{"formula": "bare θ-TaN(0001), ending in Ta", "case": "surface Ta atom (bonded to 3 N, and to O of the adsorbate; level with the adsorbate-free surface's top heavy atom) beside reacted MeOH (split into CH3O (on Ta) and H (on Ta)), adsorbate coverage of 1.12 per nm²", "xc": "r²SCAN+rVV10", "remark": "the surface is metastable, as it has a lower form; other products may be lower", "d_min(Ta–N) [Å]": 2.22, "max. Ta-N bond distance [Å]": 2.26, "Ta–O bond length to the adsorbate [Å]": 2.07}